Calculated properties

Formula & Method & Remark & log10(k_f/s⁻¹) at 200 °C & log10(k_f/s⁻¹) at 300 °C & log10(k_f/s⁻¹) at 400 °C & log10 of the reverse rate constant in s⁻¹ at 300 °C, per site at unit coverages \\
\hline
the reaction CH2CH2CHC* → CHCH2CHC* + H* on Ru(0001) & harmonic transition-state theory on r2SCAN+rVV10//rev-vdW-DF2 & the same calculation in rev-vdW-DF2 missed its lab check on barriers & 10.2 & 10.7 & 11.1 & 6.2 \\
bond scission of adsorbed BHOH that gives BOH* and H* on molybdenum (321) & harmonic transition-state theory on rev-vdW-DF2 & this method missed its lab check on barriers & 11.9 & 12.1 & 12.3 & 9.0 \\